Simulation summary

[r²SCAN+U, at the ground state's structure] Ba2LaAlO5 (Pbcm): estimated energy of the trivalent cerium 5d state below the bottom of the conduction band = 0.57 eV
[r2SCAN] Nb2ZnN (Cmcm), (001) surface: work function φ = 3.88 eV
[RPBE] ScNiAs (Pnma), (210) surface (remark: on (210), N next to Sc, H to Ni and Sc): activation barrier E_a for dissociating gaseous NH3 on the surface, calculated with the RPBE functional = 0.40 eV, RPBE energy barrier for NH3 dissociation from the molecularly adsorbed state = 1.20 eV, transition-state energy E_TS for dissociative adsorption of NH3 with the RPBE functional = 0.4 eV, dissociative chemisorption energy of NH3 with fragments on neighbouring sites at the RPBE level = -0.43 eV
[the study of doping limits (r²SCAN+rVV10, against HSE06's band edges)] RaHfSe3 (Pnma): p-type Fermi level limit above E_v = -0.60 eV, n-type Fermi-level limit below E_C = -0.85 eV
[r2SCAN] Ti2NaN3 (Cmc21, #36), (010) slab: surface energy σ = 1.60 J m⁻²
[r2SCAN] Pb3Ge2Se6 (R-3c, #167): bulk elastic modulus = 25 GPa
[r²SCAN+rVV10] In2Se3 (P31m): computed bandgap = 0.33 eV [lab value: In2Se3 (phase not stated): band gap = 1.25 eV (298 K)]
[r2SCAN] OsV4 (P42/m, #84): bulk elastic modulus = 245 GPa